Simulation summary

| Compound | System | Method | Remark | IR band intensity per simulation cell (sum over both field directions parallel to the surface) [km/mol] |
|---|---|---|---|---|
| α-cristobalite SiO2(101) surface with 4.9 single silanol groups per nm² | band of the Mo-O stretch of OH bonded to Mo (mixed with the torsion of OH bonded to Mo; 2 modes per cell) at the reacting site after the step O-MoOCl3* + H2O → O-MoOCl2(OH)* + HCl (earlier: MoOCl4 binds at O-H and loses Cl as HCl), cell area 1.6 nm² | DFT (PBEsol) | not checked against measurements; the product may have lower forms; less sure, as it couples to atoms that were held; rough, from few k-points | 390 |